Within r2SCAN on HSE06 geometries, a complex of a carbon self-interstitial and a silicon antisite on the carbon site in 4H-silicon carbide (4H polytype, charge +1, spin 1/2, on the quasi-cubic site of C, about Cs symmetry, nucleus: Si with 4 C at 1.80 to 1.89 Å, 1.8 Å from the atom with the most spin) (remark: this charge is never the stable one; the isotropic part lacks core polarization) is found to have a ²⁹Si a$_{iso}$ of 25.6 MHz and an axial spin-dipolar term b of the ²⁹Si A-tensor (A∥ = a$_{iso}$ + 2b) of 1.00 MHz.

A complex of a tellurium substitutional and a gold substitutional in silicon-I (charge 0, spin 1/2, about Cs symmetry, nucleus: Si with 4 Si at 2.36 to 2.37 Å, 3.81 Å from the atom with the most spin, mean of 2 alike) was studied in PBEsol on HSE06 geometries (remark: the isotropic part lacks core polarization), where its ²⁹Si a$_{iso}$ equals -17.1 MHz and its axial spin-dipolar term b of the ²⁹Si A-tensor (A∥ = a$_{iso}$ + 2b) equals -3.51 MHz.